vdW-DF3-opt2 run on AlGaBi2O8 (Immm) finished: elastic Debye temperature = 463.6 K
DFT (r2SCAN) run on intermetallic TiNi5 (Cmmm) finished: elastic Debye temperature = 483.9 K
PET-MAD-S 1.6+D3(BJ) (machine-learned potential) run on CaNb2O6 (C2/m) finished: elastic Debye temperature = 463.7 K
DFT (PBEsol) run on platinum boride (Pt2B) (Pnnm) finished: elastic Debye temperature = 271.8 K
DFT (PBEsol) run on intermetallic Ir3Zn (P-6m2) finished: elastic Debye temperature = 375.7 K
DFT (r2SCAN) run on intermetallic Ta2Mo4RuIr (Pmmm) finished: elastic Debye temperature = 385.3 K
DFT (PBEsol) run on lanthanum platinum arsenide (LaPtAs) (P-6m2) finished: elastic Debye temperature = 247.1 K
DFT (PBEsol) run on vanadium platinum nitride (V3PtN) (C2/m) finished: elastic Debye temperature = 494.5 K